## Pd5 Pt1 (space group P4/mmm)
DFT-HSE06 results
elastic stiffness coefficient c33: 236.2 GPa
elastic stiffness coefficient c44: 55.49 GPa
Poisson's ratio (Voigt–Reuss–Hill average): 0.396
longitudinal wave velocity of the polycrystalline aggregate: 4.293 km s⁻¹
transverse acoustic velocity v_T in polycrystalline form: 1.784 km s⁻¹
Debye temperature derived from elastic moduli: 244.1 K

## Mo1 N2 Zn1 (space group P63/mmc)
AM05 results
elastic stiffness coefficient c33: 478.9 GPa
elastic stiffness coefficient c44: 62.89 GPa
Poisson's ratio (Voigt–Reuss–Hill average): 0.317
longitudinal wave velocity of the polycrystalline aggregate: 7.261 km s⁻¹
transverse acoustic velocity v_T in polycrystalline form: 3.761 km s⁻¹
Debye temperature derived from elastic moduli: 589.4 K